revTPSS predicts that Mg3ZnO4 (Pm-3m) (+2% biaxial strain in the (001) plane, other dimensions held) has a calculated VBM–CBM gap of 2.00 eV. LDA (VWN) gives cubic TaRuSb (#216) (uniaxial ε_[001] = +3.6%, ε⊥ = 0) a calculated VBM–CBM gap of 0.54 eV. PBEsol+SOC predicts that tetragonal MnZnCo2Se4 (#111) (remark: doubtful: the cells may be in different spin or electronic states, so their differences needn't come from the stated change) has a density of states within about 0.4 eV of the Fermi energy of 1.181 states/eV per atom and a maximum site-projected spin moment of 3.468 μ_B. r²SCAN predicts that orthorhombic MgHg2Se2Te (#36) has a ρ of 6.499 g/cm³, a mean nearest-neighbour (NN) spacing of 2.657 Å, an a-axis lattice constant of 4.426 Å, a unit-cell parameter b of 22.78 Å, a c-axis length of 7.208 Å and an average Hg-site bond length (4 nearest neighbors) of 2.755 Å. As measured, TiNbAlC (P63/mmc) has a resistivity of 78 μΩ cm (300 K). r²SCAN predicts that TiNbAlC (P-6m2) has a room-temperature resistivity of 23.1 uOhm cm. MS-B86bl gives tetragonal HfTaIr4Zn2 (#123) a V/N of 15.0 Å3/atom. r²SCAN predicts that trigonal PdAu (#164) has a ρλ figure of merit for basal-plane transport of 7.735 10⁻¹⁶ Ω m² and a (ρλ)_c of 14.86 10⁻¹⁶ Ω m². HSE predicts that orthorhombic Be2CdS2Se (#36) has an E_form of -0.97 eV atom⁻¹.